DFT results

[HISS] Si dangling bond back-bonded to three O atoms near the interface of SiO₂ on Si₀.₅Ge₀.₅(001) strained to Si, 3.6 Å into the amorphous SiO2 from interface 2, total charge 0, reaction: Si-H + NH3 → Si-NH2 + H2 (remark: one path at one site in one model; an end point may not be fully relaxed; the reactants have a lower arrangement; the products have a lower arrangement; not checked against measurements): ΔE_rxn = -0.25 eV
[RPBE] regular Al-O bond near the interface of Al₂O₃-covered In₀.₅Ga₀.₅As(110), 1.8 Å into the amorphous Al2O3 from interface 1, the upper (110) face of In0.5Ga0.5As against Al2O3, total charge 0, reaction: Al-O + H2 → Al-H + H-O (remark: one path at one site in one model; may include a change elsewhere in the stack; not checked against measurements): ΔE_rxn = 0.95 eV
[r²SCAN] a Si dangling bond (backed by three O) near the interface of SiO2 on Si(001) (model 3), 3.6 Å into the amorphous SiO2 from interface 2, total charge 0, reaction: Si-H + NH3 → Si-NH2 + H2 (remark: one path at one site in one model; the reactants have a lower arrangement; the products have a lower arrangement; not checked against measurements): ΔE_rxn = -0.29 eV
[HISS] a regular As-As bond near the interface of Al2O3 on As-terminated GaAs(001), 1.0 Å into the GaAs from interface 1, the upper As-terminated (001) face of GaAs against Al2O3, total charge +1, reaction: among the atoms of As-H-As, a step that breaks As-As and As-H and forms As-As and As-H (remark: one path at one site in one model; not checked against measurements): ΔE_rxn = -0.30 eV